Task: estimate the PBEsol result for SrAu2AgAl2 (P-3m1).
Answer: frequency of the lowest Γ-point optical mode (negative values denote imaginary frequencies) 65.06 cm^-1, phonon-limited basal-plane resistivity at 300 K 8.444 micro-ohm cm, phonon contribution to the c-axis resistivity at 300 K 117.2 micro-ohm cm, total EPC strength λ 0.359 and conduction-electron mean free path at 300 K 14.27 nm

Q: What does SevenNet-l3i5 (machine-learned potential) give for Nb3VC2Si2 (Pm)?
A: The frequency of the lowest Γ-point optical mode (negative values denote imaginary frequencies) is 130.7 cm^-1.

Task: estimate the PET-OMAD-S (machine-learned potential) result for MoRhPt (I4mm).
Answer: frequency of the lowest Γ-point optical mode (negative values denote imaginary frequencies) 116.3 cm^-1

Q: What does PBEsol give for BaFe2C2 (I4/mmm) (biaxially strained by -3% in the (001) plane)?
A: The frequency of the lowest Γ-point optical mode (negative values denote imaginary frequencies) is 95.12 cm^-1.

Task: estimate the HSE06 result for TiCoGe (P63/mmc) (remark: doubtful: a missing or small moment may come from starting with too little spin, or none).
Answer: frequency of the lowest Γ-point optical mode (negative values denote imaginary frequencies) 135.8 cm^-1

Task: estimate the r2SCAN result for InAlSb2 (P-4m2) (+1.6% biaxial strain in the (001) plane, other dimensions held).
Answer: frequency of the lowest Γ-point optical mode (negative values denote imaginary frequencies) 41.58 cm^-1

Task: estimate the r2SCAN+D3(BJ) result for BiSbTe5 (Cm).
Answer: frequency of the lowest Γ-point optical mode (negative values denote imaginary frequencies) 32.49 cm^-1

Q: What does r2SCAN give for FeSi2 (Fm-3m) (+3.6% biaxial strain in the (001) plane)?
A: The frequency of the lowest Γ-point optical mode (negative values denote imaginary frequencies) is 269.6 cm^-1.

Task: estimate the SG4 result for α-VIr (uniaxial [100] strain of -1%).
Answer: frequency of the lowest Γ-point optical mode (negative values denote imaginary frequencies) 123.8 cm^-1

Q: What does r2SCAN+D3(BJ) give for Au3SF2 (Immm) (uniaxial [100] strain of +0.8%)?
A: The frequency of the lowest Γ-point optical mode (negative values denote imaginary frequencies) is -74.22 cm^-1.

Task: estimate the r2SCAN result for Ba2CdWO6 (I4/m) (under an applied pressure of 6 GPa).
Answer: frequency of the lowest Γ-point optical mode (negative values denote imaginary frequencies) 49.38 cm^-1

Task: estimate the GAM result for ZrPd3B (Pm-3m).
Answer: frequency of the lowest Γ-point optical mode (negative values denote imaginary frequencies) 40.80 cm^-1

Q: What does PBEsol give for Ca6Se3O2 (C2/m) (biaxially strained by +1% in the (001) plane)?
A: The frequency of the lowest Γ-point optical mode (negative values denote imaginary frequencies) is 51.60 cm^-1.

Q: What does PET-OMAD-S (machine-learned potential) give for Sr2HfS4 (Pbam)?
A: The frequency of the lowest Γ-point optical mode (negative values denote imaginary frequencies) is 24.93 cm^-1.

Task: estimate the SevenNet-l3i5+D3(BJ) (machine-learned potential) result for Zn2CdTeO6 (R3).
Answer: frequency of the lowest Γ-point optical mode (negative values denote imaginary frequencies) 89.45 cm^-1

Task: estimate the HSE06 result for Ag3CuCl4 (I-42m) (+2.4% biaxial strain in the (100) plane).
Answer: frequency of the lowest Γ-point optical mode (negative values denote imaginary frequencies) 27.21 cm^-1

Task: estimate the PBEsol result for RbGaTe2 (I4/mcm).
Answer: frequency of the lowest Γ-point optical mode (negative values denote imaginary frequencies) 48.92 cm^-1

Q: What does PET-OMat-S (machine-learned potential) give for Rh2PtNiAl4 (R-3m)?
A: The frequency of the lowest Γ-point optical mode (negative values denote imaginary frequencies) is 92.94 cm^-1.

Task: estimate the PET-OMAD-S (machine-learned potential) result for In3Al2P4Sb (R3m) ((0001) plane strained biaxially by +4.5%, remaining dimensions unchanged).
Answer: frequency of the lowest Γ-point optical mode (negative values denote imaginary frequencies) 35.16 cm^-1

Q: What does LDA give for BaPdAg2 (R-3m)?
A: The frequency of the lowest Γ-point optical mode (negative values denote imaginary frequencies) is 49.93 cm^-1.

Task: estimate the PBEsol result for Al5N2AsSb2 (R3m).
Answer: frequency of the lowest Γ-point optical mode (negative values denote imaginary frequencies) -30.68 cm^-1

Task: estimate the SevenNet-0 (machine-learned potential) result for SrAgP (P-6m2).
Answer: frequency of the lowest Γ-point optical mode (negative values denote imaginary frequencies) 90.09 cm^-1

Task: estimate the r2SCAN result for HgZnSi2P4 (I-4).
Answer: frequency of the lowest Γ-point optical mode (negative values denote imaginary frequencies) 69.61 cm^-1, Tr(κ_L)/3 at 300 K 9.109 W m-1 K-1, lattice thermal conductivity perpendicular to the c axis at 300 K 9.429 W m-1 K-1, lattice thermal conductivity in the c direction at 300 K 8.469 W m-1 K-1 and mean phonon thermal conductivity κ_ph at 300 K, excluding phonon-isotope scattering 9.300 W m-1 K-1

Q: What does PET-MAD-S 1.6 (machine-learned potential) give for TaTiPd2 (P4mm)?
A: The frequency of the lowest Γ-point optical mode (negative values denote imaginary frequencies) is 124.9 cm^-1.

Q: What does rVV10 give for HfZrS3Se (Pm) (uniaxial [001] strain of -2%)?
A: The frequency of the lowest Γ-point optical mode (negative values denote imaginary frequencies) is 61.41 cm^-1.

Q: What does HSE06 give for ZnIn2SiN4 (I-42m)?
A: The frequency of the lowest Γ-point optical mode (negative values denote imaginary frequencies) is 148.2 cm^-1.

Task: estimate the r2SCAN result for Fe4Ir (I4/m) (+2% uniaxial strain along [110]).
Answer: frequency of the lowest Γ-point optical mode (negative values denote imaginary frequencies) 160.6 cm^-1

Task: estimate the r2SCAN result for CsKAsF6 (P3m1).
Answer: frequency of the lowest Γ-point optical mode (negative values denote imaginary frequencies) 58.83 cm^-1

Task: estimate the PET-OMAD-S (machine-learned potential) result for TaTiMo2P4 (Pmm2).
Answer: frequency of the lowest Γ-point optical mode (negative values denote imaginary frequencies) 128.8 cm^-1

Task: estimate the HSE06 result for CoRu7 (Fm-3m).
Answer: frequency of the lowest Γ-point optical mode (negative values denote imaginary frequencies) 93.87 cm^-1

Task: estimate the r2SCAN result for In4NPAs2 (R3m) (uniaxial [1-100] strain of -2%).
Answer: frequency of the lowest Γ-point optical mode (negative values denote imaginary frequencies) 34.56 cm^-1

Q: What does HSEsol give for AgMg2AlTe4 (I-42m) (under an applied pressure of 1.5 GPa)?
A: The frequency of the lowest Γ-point optical mode (negative values denote imaginary frequencies) is 35.93 cm^-1.